First-principles data

Zn2SeTe (P3m1); GGA-PBEsol; electron effective mass m* 0.09 m0
PtZrGe (F4̄3m); GGA-PBE; electron effective mass m* 1.13 m0
GeSnSi₄N₈ (P1), uniaxial strain ε = -1.2% along [100]; GGA-PBEsol; electron effective mass m* 0.35 m0
Si₅GeN₈ (Cc); GFN1-xTB (tight binding); electron effective mass m* 1.13 m0
Mo₃WS₃Te₅ (Cm), [010]–[001] shear strain: +1.2%; optB88-vdW; electron effective mass m* 0.65 m0
KBiHf2O6 (Amm2), at 10 GPa; r2SCAN meta-GGA; electron effective mass m* 1.06 m0
Sr₂BaPAs (P4mm); GGA-PBE; electron effective mass m* 0.28 m0
Zn6SeSTe4 (C222); PBE+D3(BJ); electron effective mass m* 0.10 m0
CsCaH3 (Pm-3m), +2% biaxial strain in the (111) plane, other dimensions held; r²SCAN+D4; electron effective mass m* 0.48 m0
Cd4TeS3 (P-43m), +1.6% uniaxial strain along [111]; GGA-PBE; electron effective mass m* 0.10 m0
LaBa₂SbO₆ (C2/m); PW91; electron effective mass m* 0.60 m0
Mg2TlAlI8 (Cmmm); GGA-PBEsol; electron effective mass m* 0.45 m0
ScY₃O₆ (P3m1); r2SCAN meta-GGA; electron effective mass m* 1.22 m0
tetragonal gamma-lithium aluminum oxide, under biaxial strain of +1% in the (001) plane; GGA-PBEsol; electron effective mass m* 0.47 m0
WZn₃N₄ (Pmc2₁); GGA-PBEsol (remark: doubtful); electron effective mass m* 0.87 m0
InGa2Al2P5 (R3m); GGA-PBE; electron effective mass m* 0.12 m0
ZrHfCaBaO₆ (I4̄), under biaxial strain of +0.5% in the (100) plane; r2SCAN meta-GGA; electron effective mass m* 1.19 m0
AlGaP₂ (P3m1), uniaxial strain ε = +1.6% along [0001]; GGA-PBE; electron effective mass m* 0.29 m0
TiZr₂HfO₈ (Cm), at 12 gigapascals; PW91; electron effective mass m* 0.87 m0
Cu2WS4, sheet, +4% uniaxial strain in its plane, at right angles to a shortest lattice vector; GGA-PBEsol; electron effective mass m* 1.23 m0
ZnCd₃Se₄ (P3m1), [112̄0]–[11̄00] shear strain: +3%; GGA-PBEsol; electron effective mass m* 0.05 m0
HfRbCsF₆ (P3m1); GGA-PBEsol; electron effective mass m* 0.52 m0
ZnHgS₂ (P6₃mc), uniaxial strain ε = +2.25% along [11̄00]; GGA-PBE; electron effective mass m* 0.06 m0
ZrNI (zirconium nitride iodide) (R3̄m), under biaxial strain of -1% in the (0001) plane; r²SCAN+rVV10; electron effective mass m* 0.83 m0
ZnMgSSe (Pmm2), uniaxial strain ε = +1% along [001]; GGA-PBE; electron effective mass m* 0.18 m0
CaSrO₂ (P6̄m2); r²SCAN+D3(BJ); electron effective mass m* 0.78 m0
ZrSiC₂ (P3m1); GGA-PBE (remark: doubtful); electron effective mass m* 0.53 m0
ZrO2 (Pca21); r2SCAN meta-GGA (remark: doubtful); electron effective mass m* 1.91 m0
AlGa₂As₃ (Cm), uniaxial strain ε = -0.5% along [100]; PW91; electron effective mass m* 0.04 m0
SnSiO₄ (F4̄3m); SCAN; electron effective mass m* 0.49 m0
Li2TaNbO6 (R3), +1.2% uniaxial strain along [0001]; GGA-PBEsol (remark: doubtful); electron effective mass m* 1.23 m0
hexagonal cadmium selenide, at 6 gigapascals; GGA-PBE; electron effective mass m* 0.08 m0 [measured: CdSe (wurtzite, P63mc) at ambient pressure: electron mass = 0.13 m_e (300 K)]